Formula; Symmetry; Case; Functional; Rough share of the projected density of states at the Fermi level (on Rh) [%]; Rough share of the projected density of states at the Fermi level (on Ga) [%]
Rh; Fm-3m; randomly placed Ga atoms on Rh sites, 2.9 per 100 lattice sites; r²SCAN on PBEsol geometries; 100; 0.0